Calculated properties

Crystal; Space group; Method; net spin moment [Bohr magnetons per atom]
RhZn3Zr2; R-3m; r2SCAN; 0.24
CuMg2O3; Immm; r2SCAN+U; 0.00
YScAl; I4mm; r2SCAN; 0.00
KHg2PdBr8; P-1; r2SCAN+rVV10; 0.00
Fe3RhZr2; P63/mmc; r2SCAN; 0.00
Y2CoRuZn; Imm2; r2SCAN; 0.00
Fe6Sn23; Fm-3m; r2SCAN; 0.00
Ba3Fe2NpO9; P-3m1; r2SCAN+U; 0.00
AgCu2ThCl8; P-1; r2SCAN+rVV10; 0.00
CoIn2Zr6; P-62m; r2SCAN; 0.18
MgNiPd6; P4/mmm; r2SCAN; 0.28
Li3CrH6; R-3c; r2SCAN; 0.00
Co7La3Pt2; R-3m; r2SCAN; 0.15
PuScSe2; R-3m; r2SCAN; 1.42
As4Fe2HfPd2Zr2; Pm; r2SCAN; 0.38
ScAgGa; P63/mmc; r2SCAN; 0.05